* dissociation step *Rh(CH2CHCH)(CO)2 → *Rh(CO)2 + *CH2CHCH on the (111) facet of Rh: rev-vdW-DF2 (remark: this method missed its lab check; DFT didn't follow the whole path) barrier height from the adsorbed reactant to the transition state 0.64 eV
* CCHCCHO(a) → CCHCCO(a) + H(a) on the Ru(10-11) facet: r²SCAN+rVV10//rev-vdW-DF2 (remark: the same calculation in rev-vdW-DF2 missed its lab check) barrier height from the adsorbed reactant to the transition state 0.65 eV
* HCOO(a) → CO2(a) + H(a) on the Ir(211) facet: r²SCAN+rVV10//rev-vdW-DF2 (remark: the same calculation in rev-vdW-DF2 missed its lab check; a much lower path may exist) barrier height from the adsorbed reactant to the transition state 1.19 eV
* the reaction CHCHCH* → C2H2* + CH* on Mo(110): rev-vdW-DF2 (remark: this method missed its lab check) barrier height from the adsorbed reactant to the transition state 0.17 eV